Simulation summary

When Ba2SrNa [P4mm] is calculated with DFT-HSE06, the DOS within ~0.2 eV of E_F is 1.047 states/eV per atom and the Fermi-surface average of v_F is 2.332 10⁵ m/s. We ran r²SCAN+rVV10 on RhCu3 [I4/mmm] and found that its DOS within ~0.2 eV of E_F is 0.591 states/eV per atom and its Fermi-surface average of v_F is 2.302 10⁵ m/s. When Sr2Mg2SiGe [P4mm] is calculated with rSCAN, the DOS within ~0.2 eV of E_F is 0.049 states/eV per atom. When ZnScSe2 [P4/mmm] is calculated with DFT-HSE06, the DOS within ~0.2 eV of E_F is 0.330 states/eV per atom and the Fermi-surface average of v_F is 7.755 10⁵ m/s. We ran rVV10 on MoAlB4 [P6/mmm] and found that its DOS within ~0.2 eV of E_F is 0.384 states/eV per atom. When Hf3Ga5 [Pmmm] is calculated with DFT (LDA), the DOS within ~0.2 eV of E_F is 0.455 states/eV per atom. When L12 TaCo3 (under biaxial strain of -0.75% in the (001) plane) is calculated with DFT-r2SCAN, the DOS within ~0.2 eV of E_F is 0.684 states/eV per atom, the Fermi-surface average of v_F is 3.034 10⁵ m/s, the E(ε) − E(0) is 1.875 meV/atom and the half-trace of the in-plane stress tensor (compression negative) is -3.460 GPa. We ran optB88-vdW on Sc2PBi [P63/mmc] and found that its DOS within ~0.2 eV of E_F is 0.613 states/eV per atom. When Y2IrSi [Amm2] is calculated with AM05, the DOS within ~0.2 eV of E_F is 0.715 states/eV per atom and the Fermi-surface average of v_F is 3.033 10⁵ m/s. We ran r²SCAN+D3(BJ) on BaSrZnAl [R3m] and found that its DOS within ~0.2 eV of E_F is 1.028 states/eV per atom and its Fermi-surface average of v_F is 2.533 10⁵ m/s. When TaNbRu6 [P4/mmm] is calculated with AM05, the DOS within ~0.2 eV of E_F is 1.131 states/eV per atom. When CaNb2Ru3 [P4/mmm] is calculated with DFT-PBEsol, the DOS within ~0.2 eV of E_F is 0.468 states/eV per atom, the polycrystalline shear modulus in the Voigt-Reuss-Hill approximation is 73.00 GPa, the Young's modulus (Voigt–Reuss–Hill average) is 187.8 GPa, the elastic modulus C11 is 294.9 GPa, the elastic modulus C12 is 97.80 GPa and the elastic modulus C13 is 87.06 GPa. We ran mBEEF on W3VC4 [P-6m2] and found that its DOS within ~0.2 eV of E_F is 0.380 states/eV per atom. We ran DFT (LDA) on WTaSi2 [P-6m2] and found that its DOS within ~0.2 eV of E_F is 0.466 states/eV per atom and its Fermi-surface average of v_F is 4.797 10⁵ m/s. When Cd5S2Se2Te [R3m] is calculated with LAK, the DOS within ~0.2 eV of E_F is 0.105 states/eV per atom. When MoSi2-type AlAu2 [I4/mmm] is calculated with HISS, the DOS within ~0.2 eV of E_F is 0.199 states/eV per atom and the Fermi-surface average of v_F is 13.54 10⁵ m/s. We ran HSE03 on SrPd2In5 [C2/m] (on the lattice of SrCu2In5) and found that its DOS within ~0.2 eV of E_F is 0.285 states/eV per atom. We ran rev-vdW-DF2 on SrAuSn2Si [I4mm] and found that its DOS within ~0.2 eV of E_F is 0.274 states/eV per atom, its polycrystalline shear modulus in the Voigt-Reuss-Hill approximation is 17.27 GPa, its Young's modulus (Voigt–Reuss–Hill average) is 47.12 GPa, its elastic modulus C11 is 70.32 GPa, its elastic modulus C12 is 59.03 GPa and its elastic modulus C13 is 44.56 GPa. When Ta2CrIr [P4/mmm] is calculated with AM05, the DOS within ~0.2 eV of E_F is 0.704 states/eV per atom and the Fermi-surface average of v_F is 3.813 10⁵ m/s. When TiN [P-6m2] is calculated with DFT-PBEsol, the DOS within ~0.2 eV of E_F is 0.687 states/eV per atom, the Fermi-surface average of v_F is 2.752 10⁵ m/s, the spin polarization around the Fermi energy is 27.35 % and the largest single-site spin moment (m_max) is 0.279 μ_B. When PtTe [R-3m] (under biaxial strain of +0.8% in the (0001) plane) is calculated with DFT (LDA), the DOS within ~0.2 eV of E_F is 0.474 states/eV per atom and the Fermi-surface average of v_F is 7.857 10⁵ m/s. When PtAg5 [P-62m] is calculated with LDA+SOC, the DOS within ~0.2 eV of E_F is 0.318 states/eV per atom. When Sc2SbTe [R-3m] is calculated with SOGGA, the DOS within ~0.2 eV of E_F is 0.489 states/eV per atom, the Fermi-surface average of v_F is 5.211 10⁵ m/s, the ħω_p (directional average) is 4.356 eV, the free-carrier plasma energy in the ab plane is 4.425 eV, the ω_p ∥ c is 4.215 eV and the mean ρ_0 × λ over crystal directions is 15.92 10⁻¹⁶ Ω m². We ran LAK on MgHf2Zr [P4mm] and found that its DOS within ~0.2 eV of E_F is 0.965 states/eV per atom and its Fermi-surface average of v_F is 2.641 10⁵ m/s.